First-principles data

crystal  symmetry  theory  real relative permittivity (n² − k²) at 633 nm  imaginary part of the dielectric constant at a wavelength of 633 nm
tetragonal TiFeNi₂  P4/mmm  DFT (r2SCAN)  7.3  43